Calculated properties

r²SCAN predicts that AlB2-type ScZn₂ has a DOS within ~0.2 eV of EF of 0.594 states/eV per atom, a Fermi velocity averaged over the Fermi surface of 5.313 10⁵ m/s, a direction-averaged Drude plasma frequency of 5.689 eV, a bare in-plane plasma frequency ωp,ab of 4.897 eV, an intraband plasma energy for polarisation parallel to the c axis of 7.009 eV and a mean ρ0 × λ over crystal directions of 9.858 10⁻¹⁶ Ω m².
Stillinger-Weber (force field) predicts that Cd4Zn3Se7 in R3m has a lowest zone-center optical phonon frequency (negative if imaginary) of 27.38 cm⁻¹.
PET-OMat-S (machine-learned potential) gives orthorhombic PbSi₄C in Imm2, orthorhombic (-2.4% uniaxial strain along [010]) a cell volume per atom of 19.4 Å³ per atom.
optB88-vdW predicts that LaPtSb in F-43m has a B0 of 84 GPa.
r2SCAN0 gives trigonal ZrSiC₂ in P3m1, trigonal a computed bandgap energy of 2.30 eV.
r2SCAN+D3(BJ) gives rhombohedral Sc₂HfN₂ in R-3m, rhombohedral a lowest zone-center optical phonon frequency (negative if imaginary) of 159.4 cm⁻¹.
In the lab, InP (F-43m) shows a = 5.869 Å (cubic) and a density of 4787 kg/m³ (cubic -43m). r²SCAN gives zinc-blende InP in F-43m, cubic an a of 5.905 Å, a theoretical density of 4.703 g/cc, an average nearest-neighbor distance ⟨dNN⟩ of 2.557 Å and an average distance from P to its 4 nearest neighbors of 2.557 Å.
SevenNet-l3i5 (machine-learned potential) gives trigonal AuSnAs in P3m1, trigonal a heat of formation of -0.04 eV per atom.